* gas-phase dissociation Ti(OMe)4 → Ti(OMe)3 + OCH3: B2GP-PLYP-D3(BJ)//ωB97X-D3(BJ) (remark: not checked against measurements) dissociation energy at 0 K 4.12 eV